DFT results

- complexation equilibrium [Pt(H2O)4]²⁺ + C2H4NO2⁻ ⇌ [Pt(C2H4NO2)(H2O)2]⁺ + 2 H2O in water, ligand, in any protonation state: glycinate: ωB97M-V/SMD//B3LYP-D4 with 12 explicit outer waters (remark: this method missed its lab check; the method's mean absolute error on like measurements is 1.8 log units) log10 of the binding constant at 25 °C 16.9, standard Gibbs energy of reaction at 25 °C -96.7 kJ/mol
- the aqueous equilibrium [Ni(H2O)6]²⁺ + C5H7NO4²⁻ ⇌ [Ni(C5H7NO4)(H2O)3] + 3 H2O, ligand, in any protonation state: L-glutamate: PBE0-D3(BJ)/SMD//B3LYP-D4 with no outer waters (remark: the same calculation in ωB97M-V/SMD missed its lab check; the method's mean absolute error on like measurements is 8.8 log units) log10 of the binding constant at 25 °C 22.8
- the aqueous equilibrium [La(H2O)9]³⁺ + H3SiO4⁻ ⇌ [La(H3SiO4)(H2O)7]²⁺ + 2 H2O, ligand, in any protonation state: silicate: r2SCAN-D4/SMD//B3LYP-D4 with no outer waters (remark: the same calculation in ωB97M-V/SMD missed its lab check; the method's mean absolute error on like measurements is 8.8 log units) log10 of the binding constant at 25 °C 9.0
- coordination of the NO3⁻ anion to [Cu(H2O)4]⁺ in water to yield neutral [Cu(NO3)(H2O)3] and release one H2O, ligand, in any protonation state: nitrate: DLPNO-CCSD(T)/CBS//B3LYP-D4 plus ωB97M-V/SMD solvation with no outer waters (remark: the same calculation in ωB97M-V/SMD missed its lab check; the method's mean absolute error on like measurements is 9.5 log units) log10 of the binding constant at 25 °C 1.1
- formation of [Ru(NH2OH)2(H2O)4]²⁺ from [Ru(NH2OH)(H2O)5]²⁺ and NH2OH in aqueous solution with release of H2O, ligand, in any protonation state: hydroxylamine: r2SCAN-D4/SMD//B3LYP-D4 with 12 explicit outer waters (remark: the same calculation in ωB97M-V/SMD missed its lab check; the method's mean absolute error on like measurements is 1.9 log units) log10 of the binding constant at 25 °C 9.0
- [FeF3(H2O)3] + F⁻ = [FeF4(H2O)2]⁻ + H2O in water: r2SCAN-D4/SMD//B3LYP-D4 with no outer waters (remark: the same calculation in ωB97M-V/SMD missed its lab check; the method's mean absolute error on like measurements is 8.8 log units) log10 of the binding constant at 25 °C 16.5
- reaction [Au(H2O)2]⁺ + NH3 ⇌ [Au(NH3)(H2O)]⁺ + H2O in aqueous solution: PBE0-D3(BJ)/SMD//B3LYP-D4 with no outer waters (remark: the same calculation in ωB97M-V/SMD missed its lab check; the method's mean absolute error on like measurements is 8.8 log units) log10 of the binding constant at 25 °C 16.7
- the aqueous equilibrium [Ce(H2O)9]⁴⁺ + HPO4²⁻ ⇌ [Ce(H2PO4)(OH)(H2O)6]²⁺ + 2 H2O, ligand, in any protonation state: phosphate: ωB97M-V/SMD//B3LYP-D4 with 12 explicit outer waters (remark: this method missed its lab check; the method's mean absolute error on like measurements is 1.8 log units) log10 of the binding constant at 25 °C 9.1, standard Gibbs energy of reaction at 25 °C -52.0 kJ/mol